formula & case & method & remark & result \\
\hline
Si₂Ge≡Ge• centre near the SiO$_2$/relaxed Si$_{0.25}$Ge$_{0.75}$(001) interface & 0.9 Å into the Si0.25Ge0.75 from interface 1, total charge 0, reaction: Ge-H + H2O → Ge-OH + H2 & RPBE & one path at one site in one model; an end point may not be fully relaxed; not checked against measurements & transition-state energy relative to the isolated neutral passivated site and gas-phase H$_2$O 1.95 eV \\
•Si≡O3 defect near the interface of SiO$_2$ on Si-strained Si$_{0.5}$Ge$_{0.5}$(001) & 3.6 Å into the amorphous SiO2 from interface 2, total charge 0, reaction: Si-Cl + H2O → Si-OH + HCl & RPBE & one path at one site in one model; not checked against measurements & transition-state energy relative to the isolated neutral passivated site and gas-phase H$_2$O 1.58 eV; product-state energy referenced to the isolated neutral passivated defect and gaseous H$_2$O 0.33 eV \\